DFT results

Crystal; Space group; Theory; Result
monoclinic In₆Pt₃Sr; P2₁/m, No. 11; DFT (r2SCAN); "average Bader charge of Sr 1.40 e; average Bader charge of Pt -1.36 e; average Bader charge of In 0.45 e"
Cu15AuZn4; P4/mmm; DFT (r2SCAN); "absorptive part of the interband relative permittivity at 3 eV 6.5; absorptive part of the interband relative permittivity at 5 eV 6.1"